First-principles data

LDA predicts that a free-standing 2D crystal of As1 Bi2 Sb3 Se4 Te5 (remark: doubtful) has an electron affinity of 4.66 eV.

HSE06@PBE predicts that a free-standing 2D crystal of Pt1 S2 Se2 Zr1 (under an in-plane biaxial strain of +0.8%) (remark: doubtful) has an electron affinity of 5.04 eV.

PBEsol predicts that a free-standing 2D crystal of Mo1 O6 W2 has an electron affinity of 5.22 eV.

PBE gives a free-standing 2D crystal of Bi1 Sb1 Sn1 Te4 (uniaxial strain of +2% in the sheet plane, transverse to the shortest primitive vector) an electron affinity of 4.48 eV.

PBE predicts that a free-standing 2D crystal of S1 Se5 W3 (remark: doubtful) has an electron affinity of 3.48 eV.

WC predicts that a free-standing 2D crystal of Pt1 S1 Se1 (remark: doubtful) has an electron affinity of 4.79 eV.

r²SCAN gives a free-standing 2D crystal of Mo2 Se1 Te3 (uniaxial strain of -0.5% in the sheet plane, transverse to the shortest primitive vector) (remark: doubtful) an electron affinity of 3.56 eV.

r²SCAN predicts that a sheet of BiSbSeTe2 (remark: doubtful) has an electron affinity of 4.75 eV.

r²SCAN gives a free-standing 2D crystal of Cl2 Pb1 an electron affinity of 4.10 eV.

HSE06 gives a free-standing 2D crystal of Hf1 S4 Ti1 an electron affinity of 5.37 eV.

SCAN predicts that a free-standing 2D crystal of Cl2 Sn1 has an electron affinity of 4.33 eV.

PBEsol predicts that a free-standing 2D crystal of Bi1 S3 Sb1 (remark: doubtful) has an electron affinity of 5.33 eV.

HSE03 predicts that a sheet of InGaSSe (+2% uniaxial strain along a shortest lattice vector, other dimensions held) (remark: doubtful) has an electron affinity of 4.49 eV.

MS2 gives a free-standing 2D crystal of Hf3 S5 Te1 an electron affinity of 4.99 eV.

WC predicts that a free-standing 2D crystal of S1 Se1 Zr1 (under an in-plane biaxial strain of +3%) (remark: doubtful) has an electron affinity of 5.02 eV.

PBE0@PBE gives a free-standing 2D crystal of Mo1 Se2 an electron affinity of 3.03 eV.

LDA gives a free-standing 2D crystal of Cl3 In1 an electron affinity of 4.45 eV.

PBE0@PBE predicts that a free-standing 2D crystal of Pt2 S2 Se1 Sn1 Te3 (+1.2% uniaxial strain along the shortest lattice vector) (remark: doubtful) has an electron affinity of 3.71 eV.

r²SCAN predicts that a sheet of GeSe (-1% uniaxial strain in its plane, at right angles to a shortest lattice vector) has an electron affinity of 3.29 eV.

PW91 predicts that a sheet of ZrTi2SnS8 (+1% biaxial strain in its plane) has an electron affinity of 5.89 eV.

PBE predicts that a free-standing 2D crystal of Hf2 S3 Se3 Ti1 (in the Hf2ZrS3Se3 lattice) has an electron affinity of 5.35 eV.

PBE0@PBE predicts that a free-standing 2D crystal of Ge1 P1 has an electron affinity of 3.24 eV.

PBEsol gives a free-standing 2D crystal of S6 Sn2 Zr1 an electron affinity of 5.78 eV.

PBEsol+D3(BJ) predicts that a sheet of GaS has an electron affinity of 3.74 eV.